First-principles data

According to r2SCAN + SOC + a Boltzmann size-effect model, Au₃Cu (Pm3̄m, No. 221) (averaged over orientations, single crystal with fully diffuse surfaces) (remark: not checked against measurements; its bulk resistivity comes from a calculation that missed its lab check) has a square-wire resistivity at 295 K (5 nm wide) of 28.2 μΩ cm, a square-wire resistivity at 295 K (10 nm wide) of 17.2 μΩ cm, a square-wire resistivity at 295 K (20 nm wide) of 11.6 μΩ cm and a square-wire resistivity at 295 K (50 nm wide) of 8.23 μΩ cm.
At the HSE06 level, N_O in amorphous In-Ga-Zn-O (In:Ga:Zn = 1:3:2) (at an O site originally bonded to Ga at 1.87 Å, In at 2.07 Å, In at 2.07 Å) (remark: a learned potential made the glass; not checked against measurements, and a related check on crystals missed; one site in one model) shows a reaction energy of filling the O vacancy (negative if favourable) (from ½N2, charge 0 when empty and -1 when filled, Fermi level at the conduction band minimum) of 0.87 eV and a reaction energy of filling the O vacancy (negative if favourable) (from ½N2, charge +2 when empty and -1 when filled, Fermi level at the conduction band minimum) of -0.68 eV.
According to r2SCAN+rVV10, Mo self-diffusion in bulk Mo (remark: the same calculation in r2SCAN missed its lab check) has a migration barrier of the Mo vacancy of 1.36 eV.
At the r2SCAN+rVV10 level, the ligand transfer O* + SOCl2 → O-SOCl* + Cl*, which hands Cl to a top Ni atom (originally bonded to 5 O) on (100)-oriented NiO with a clean surface (1.38 nm² cell) (remark: not checked against measurements) shows a reaction energy (from the separated reactants to the product) of -1.43 eV.
According to r2SCAN on r2SCAN+rVV10 geometries, a substrate-free HfO₂ film with a thickness of 8 cation layers, cut parallel to the (110) plane of the polar Pca21 crystal (polar axis c, in-plane lattice relaxed, with areas as cut, bare) (remark: not checked against measurements) has a surface energy (mean of both faces) of 1.80 J/m², an energy relative to the bulk monoclinic (P21/c) phase of 573.6 meV per cation, an energy of the crystal that it was cut from relative to the bulk monoclinic (P21/c) phase of 61.7 meV per cation and a magnitude of the difference between its faces' vacuum levels of 0.00 eV.
At the LAK on r2SCAN geometries level, an In atom (bonded to 6 O; 2.73 Å from the defect) at interstitial H (charge -1; as a hydroxyl; nearest metals Ga at 2.5 Å, Zn at 2.7 Å, In at 2.7 Å, Zn at 3.1 Å and In at 3.2 Å) in amorphous mixed oxide of indium, gallium and zinc in the atomic proportions 4:1:1 (remark: such values missed their lab check, which had only other elements; a learned potential made the glass; it may ionize in a larger cell; metals trap two of the electrons, and in HSE06 such forms are almost never as stable as charge +1) shows a quadrupole coupling C_Q of ¹¹⁵In of -267 MHz.
At the PBE0-D3(BJ)//ωB97X-D3(BJ) level, the gas-phase dissociative ionization e⁻ + AlH2(AsH3) → AlH(AsH3) + H⁺ + 2 e⁻ (remark: not checked against measurements) shows a thermochemical threshold energy at 0 K of 15.99 eV.
According to LAK ΔSCF on r2SCAN geometries, an O atom (neighbours Zn at 1.90 Å (which has 4 O), Zn at 1.97 Å (4 O), Zn at 2.01 Å (4 O), In at 2.27 Å (6 O)) in non-crystalline InGaZnO₄ formed by cooling at 270 kelvin per picosecond (defect-free, quenched sample 3) (remark: not checked against measurements; a learned potential made the glass) has a core-level O 1s binding-energy shift (relative to its element's mean in the defect-free film) of 0.20 eV.